DFT results

According to a collision-limit estimate on ωB97M(2)//PBE0-D3(BJ), the gas-phase reaction AlEt3 → AlEt2 + Et (remark: not checked against measurements) has a log₁₀ of the upper-bound high-pressure-limit rate coefficient in s⁻¹ at 200 °C of -16.1, a log₁₀ of the upper-bound high-pressure-limit rate coefficient in s⁻¹ at 300 °C of -9.8 and a log₁₀ of the upper-bound high-pressure-limit rate coefficient in s⁻¹ at 400 °C of -5.4.